Calculated properties

Crystal; Space group; System; Theory; Remark; Result
Heusler SnFe2Ti; -; substitutional Co impurity at the Fe site, 25% Co substitution; WC; doubtful: the average over energy may be far from the value at the Fermi level itself, and can even change the other way; spin polarisation of the electronic states near the Fermi level 12.57 %
L12-ordered PtFe3(111); -; 8.5 Å thin film; LDA (VWN); doubtful; spin polarisation of the electronic states near the Fermi level -42.52 %
monoclinic VAlSe2Te2; Pm, No. 6; 2D slab, 2 monolayers; LDA; doubtful; spin polarisation of the electronic states near the Fermi level 32.36 %
orthorhombic NiCoFe(010); Imm2, No. 44; 8.7 Å thin film; LDA; -; "spin polarisation of the electronic states near the Fermi level -48.84 %; largest local spin magnetic moment μ_spin 2.667 Bohr magnetons"
hexagonal AgCo(11-20); P-6m2, No. 187; 6.8 Å thin film; PBE; -; "spin polarisation of the electronic states near the Fermi level -66.39 %; largest local spin magnetic moment μ_spin 1.810 Bohr magnetons"
monoclinic VAlSe4; P2/m, No. 10; 2D slab, 2 monolayers; PBE+D3(BJ); -; "spin polarisation of the electronic states near the Fermi level 36.94 %; largest local spin magnetic moment μ_spin 0.225 Bohr magnetons"
tetragonal Mn3Ba2As2O2; I-4m2, No. 119; substitutional Te impurity at the As site, 1 in every 8 substituted; PBEsol; doubtful: the average over energy may be far from the value at the Fermi level itself, and can even change the other way; spin polarisation of the electronic states near the Fermi level -15.62 %
orthorhombic NiCoF4; Cmmm, No. 65; -; PBE; -; "spin polarisation of the electronic states near the Fermi level -47.54 %; largest local spin magnetic moment μ_spin 2.512 Bohr magnetons"
VSnSeS3; -; sheet; PBE; -; "spin polarisation of the electronic states near the Fermi level 46.11 %; largest local spin magnetic moment μ_spin 0.761 Bohr magnetons"
Al; -; (0001)-oriented film, ≈12 Å thick, Al → Co substitution at the outermost Al sites; PBE; -; "spin polarisation of the electronic states near the Fermi level -46.11 %; largest local spin magnetic moment μ_spin 1.240 Bohr magnetons"
L10 FeNi(110); -; 8.7 Å thin film; PBEsol; doubtful; spin polarisation of the electronic states near the Fermi level -52.63 %
Fe; I4/mmm; Al substituting for Fe, 1 in 32; PBE; -; "spin polarisation of the electronic states near the Fermi level -0.87 %; M_tot per cell 2.462 Bohr magnetons; largest local spin magnetic moment μ_spin 1.700 Bohr magnetons"
VSn3S8; P-3m1; sheet, 1 layer; PBE+D3(BJ); -; "spin polarisation of the electronic states near the Fermi level 97.52 %; largest local spin magnetic moment μ_spin 0.901 Bohr magnetons"
orthorhombic CuCoO4(100); Cmmm, No. 65; 6.0 Å thin film; PBEsol; doubtful; spin polarisation of the electronic states near the Fermi level -38.43 %
Ga2Ni2S4BrCl3; -; 2D slab; PBEsol; doubtful; spin polarisation of the electronic states near the Fermi level 3.34 %
tetragonal Cu2CeGe2(100); I4/mmm, No. 139; 4.1 Å thin film; PBEsol; -; "spin polarisation of the electronic states near the Fermi level 79.10 %; largest local spin magnetic moment μ_spin 0.706 Bohr magnetons"